DFT results

AgPaO3 (R-3c); HSE06; calculated band gap 3.86 eV